Calculated properties

compound, case, method, "shortest Ir-Si distance (adsorbate Ir, surface Si) [Å]", shortest bond from adsorbate Ir to surface Ir [Å], "shortest C-Si distance (adsorbate C, surface Si) [Å]", "shortest O-Si distance (adsorbate O, surface Si) [Å]", "shortest C-Ir distance (adsorbate C, surface Ir) [Å]", largest C-C bond length inside the adsorbate [Å]
Ir(CH3C(O)CHC(CH2)O)(acac) adsorbed on Si-terminated IrSi(011) (axes b < a < c), acac: acetylacetonate, rev-vdW-DF2, 2.28, 2.71, 1.98, 1.68, 2.28, 1.55